ScGeSe3 (P-31m, trigonal) by r2SCAN+rVV10 -> ΔH_f -1.11 eV per atom
Cs16Ag7Bi8InBr48 (R3) by HSEsol -> ΔH_f -1.23 eV per atom
KNa3GeNb2TeO12 (R3, rhombohedral) by r2SCAN meta-GGA -> modulus of rigidity (G) 42 GPa, Young's modulus (Y) 108 GPa
cobalt titanium vanadium sulfide CoTi3V4S14 (P3, trigonal) by r2SCAN meta-GGA -> mean atomic volume 18.0 Å3/atom
magnesium vanadium oxide Mg4VO5 (I4/m, tetragonal) by r2SCAN+U -> compression modulus 171 GPa
MnFe3SiTe2Cl2 (P3m1) by r2SCAN meta-GGA -> theoretical density 4.84 g cm⁻³, E_coh per atom 3.84 eV per atom, total DOS at the Fermi energy 0.263 per eV per atom
MnCoPtSn (Pmmn) by r2SCAN meta-GGA -> ΔH_f -0.35 eV per atom
TlY16BiNi14O56 (C2/m) by r2SCAN+U -> theoretical density 6.04 g cm⁻³, energy relative to competing phases 75 meV per atom
ScNi4Zn (F-43m) by r2SCAN meta-GGA -> theoretical density 7.66 g cm⁻³, energy relative to competing phases -31 meV per atom, E_coh per atom 4.40 eV per atom, total DOS at the Fermi energy 0.59 per eV per atom
Ca6PtGa2 intermetallic (P-62m, hexagonal) by r2SCAN meta-GGA (remark: the magnetic order is undecided) -> net magnetization 0.07 Bohr magnetons per atom
Ti4Sb2S11 (P3, trigonal) by QSGW -> QSGW direct band gap 0.24 eV
VW intermetallic (Pm-3m, cubic), (110)-oriented surface by r2SCAN meta-GGA -> electron work function 4.88 eV
indium aluminum selenide InAlSe2 (C2/c, monoclinic) by r2SCAN meta-GGA -> mean atomic volume 28.9 Å3/atom
lithium calcium silicate (I-42m, tetragonal) by HSE06 hybrid DFT -> theoretical lowest direct bandgap 7.72 eV
B1 barium monoxide by r2SCAN meta-GGA -> theoretical lowest direct bandgap 2.38 eV [measured: smallest direct gap 3.98 eV (NaCl type, single crystal, 2 K, direct gap at X point)]
thorium scandium silicide Th2ScSi2 (P4/mbm, tetragonal) by r2SCAN meta-GGA (remark: the magnetic order is undecided) -> net magnetization 0.07 Bohr magnetons per atom